DFT results

In2Te3O9 [No. 62] was studied in DFT-r2SCAN, where its average LO phonon energy equals 51 meV. In3YS6 [No. 11] was studied in DFT-r2SCAN, where its average LO phonon energy equals 33 meV. ZrSiTe4 [No. 36] was studied in r2SCAN+rVV10 and r2SCAN, where its average LO phonon energy equals 19 meV. Within DFT-r2SCAN, CuAlS2 [P-4m2] is found to have an average LO phonon energy of 51 meV. Sc3BiS6 [No. 11] was studied in DFT-r2SCAN, where its average LO phonon energy equals 30 meV. ZnMgO2 [No. 26] was studied in DFT-r2SCAN, where its average LO phonon energy equals 77 meV. Within DFT-r2SCAN, Al5Bi3O12 [No. 230] is found to have an average LO phonon energy of 57 meV. MgGeB2O6 [No. 148] was studied in DFT-r2SCAN, where its average LO phonon energy equals 88 meV. InAl2N3 [Cc] was studied in DFT-r2SCAN, where its average LO phonon energy equals 92 meV. Within r2SCAN+rVV10 and r2SCAN, Ca3Bi2 (calcium bismuthide) [No. 164] is found to have an average LO phonon energy of 21 meV. SrY2Te4 [P2/m] was studied in r2SCAN+rVV10 and r2SCAN, where its average LO phonon energy equals 22 meV. Within r2SCAN+rVV10 and r2SCAN, Pt3Rb2S4 [No. 69] is found to have an average LO phonon energy of 13 meV. Mo2TeSe3 [No. 187] was studied in r2SCAN+rVV10 and r2SCAN, where its average LO phonon energy equals 33 meV. Within DFT-r2SCAN, Cd2Cu2Ba2S5 [No. 12] is found to have an average LO phonon energy of 25 meV. Ag2TeO3 (silver tellurite) [No. 14] was studied in DFT-r2SCAN, where its average LO phonon energy equals 32 meV. BeCd3S4 [No. 121] was studied in DFT-r2SCAN, where its average LO phonon energy equals 39 meV. Within DFT-r2SCAN, Nd2O2S (neodymium oxysulfide) [No. 164] is found to have an average LO phonon energy of 56 meV. Within DFT-r2SCAN, GaCa3Na3P4 [No. 186] is found to have an average LO phonon energy of 35 meV. Within r2SCAN+rVV10 and r2SCAN, MgBa2As2 [No. 72] is found to have an average LO phonon energy of 20 meV. Within DFT-r2SCAN, LaMgB5O10 (lanthanum magnesium pentaborate) [No. 14] is found to have an average LO phonon energy of 75 meV. Within DFT-r2SCAN, PrCuS2 [P21/c] is found to have an average LO phonon energy of 32 meV. Within r2SCAN+U, NiMg6O8 [No. 225] is found to have an average LO phonon energy of 78 meV. RbP4N7 [Pnma] was studied in DFT-r2SCAN, where its average LO phonon energy equals 93 meV. Within DFT-r2SCAN, CaAl2C2 [P-3m1] is found to have an average LO phonon energy of 70 meV.